compound & symmetry & functional & result \\
\hline
intermetallic Ta3Mo2Fe & P4/mmm, No. 123 & r²SCAN & imaginary part of the interband dielectric function at 3 eV 19; imaginary part of the interband dielectric function at 5 eV 18 \\
CaZnP14 (calcium zinc phosphide) & Pnma, No. 62 & r²SCAN & hole mass along the b-axis 1.6 mₑ; hole eff. mass (a direction) 2.4 mₑ; hole eff. mass (c direction) 2.9 mₑ \\
C14H12CdN8S2 & P-1, No. 2 & r²SCAN+rVV10 & electron effective mass m* (in-plane) 7.2 mₑ; DOS effective mass m_d* of the conduction band 8.1 mₑ; effective DOS N_c (T = 300 K) 5.8e+20 cm^-3; ΔE to next CB 0.69 eV; effective mass of a hole (m*_h) 49 mₑ; hole mass m_h along the layers 35 mₑ \\
La3Rh4Sn13 & Pm-3n & r²SCAN & heat of formation -0.6 eV per atom \\
Zr3TiN & Pm-3m & r²SCAN & intensity reflection coefficient at 450 nm 46 %; intensity reflection coefficient at 550 nm 50 %; intensity reflection coefficient at 633 nm 51 %; intensity reflection coefficient at 650 nm 52 % \\
BiCuF6 (bismuth copper fluoride) & R-3, No. 148 & r²SCAN+U & calculated VBM–CBM gap 1.1 eV \\
intermetallic SrMgPdZn2 & Imm2, No. 44 & r²SCAN & intensity reflection coefficient at 450 nm 65 %; intensity reflection coefficient at 550 nm 77 %; intensity reflection coefficient at 633 nm 78 %; intensity reflection coefficient at 650 nm 79 % \\
intermetallic AgIn5 & Cmmm, No. 65 & r²SCAN & imaginary part of the interband dielectric function at 0.5 eV 74; imaginary part of the interband dielectric function at 0.75 eV 98; imaginary part of the interband dielectric function at 1 eV 59; imaginary part of the interband dielectric function at 1.25 eV 43; imaginary part of the interband dielectric function at 1.5 eV 34; imaginary part of the interband dielectric function at 2 eV 14 \\